Calculations on the LaGdO<sub>2</sub>(0001) surface (space group R-3m) (slab: large) with the study of adsorption in HSE06+D4 (starting from r²SCAN's structures) yield a ΔE<sub>ads</sub>(CO) at the HSE06-D4 level of -2.70 eV. With the study of adsorption in HSE06+D4 (starting from r²SCAN+rVV10's structures), we obtain for the AgNi(CN)<sub>4</sub>(001) surface (space group Cmcm) a ΔE<sub>ads</sub>(CO) at the HSE06-D4 level of -0.14 eV.